Q: What does DFT-r2SCAN give for LiGdYbS3 [C2/m]?
A: The ρλ product along the least favorable axis is 413 ×10⁻¹⁶ Ω m².

Task: estimate the DFT-r2SCAN result for BaNiSi2 [Pmmn].
Answer: ρλ product along the least favorable axis 158 ×10⁻¹⁶ Ω m²

Task: estimate the r²SCAN+rVV10 result for CuRhTe4 [P2/m].
Answer: ρλ product along the least favorable axis 63.0 ×10⁻¹⁶ Ω m²

Task: estimate the DFT-r2SCAN result for Ti4Ni15Zn [P4/mmm].
Answer: ρλ product along the least favorable axis 94.6 ×10⁻¹⁶ Ω m² and spin polarisation of the current 3 %

Task: estimate the DFT-r2SCAN result for Mo2Cr4Ge3C3 [C2/c].
Answer: ρλ product along the least favorable axis 27.9 ×10⁻¹⁶ Ω m²

Task: estimate the DFT-r2SCAN result for NbVP [P-62m].
Answer: ρλ product along the least favorable axis 48.7 ×10⁻¹⁶ Ω m²

Q: What does DFT-r2SCAN give for Hf2Cr3Si [P6_3/mmc]?
A: The ρλ product along the least favorable axis is 22.6 ×10⁻¹⁶ Ω m².

Q: What does DFT-r2SCAN give for ZrWMn [Imma]?
A: The ρλ product along the least favorable axis is 51.6 ×10⁻¹⁶ Ω m².

Task: estimate the DFT-r2SCAN result for Zr3Ti2 [C2/c].
Answer: ρλ product along the least favorable axis 24.5 ×10⁻¹⁶ Ω m²

Q: What does DFT-r2SCAN give for Sc2MgCo2 [P4/m]?
A: The ρλ product along the least favorable axis is 26.4 ×10⁻¹⁶ Ω m² and the spin polarisation of the current is 92 %.

Task: estimate the DFT-r2SCAN result for Ca3PdGa3Si2 [P-62m].
Answer: ρλ product along the least favorable axis 31.5 ×10⁻¹⁶ Ω m²

Task: estimate the DFT-r2SCAN result for CaPtSi2 [Cmcm].
Answer: ρλ product along the least favorable axis 30.8 ×10⁻¹⁶ Ω m²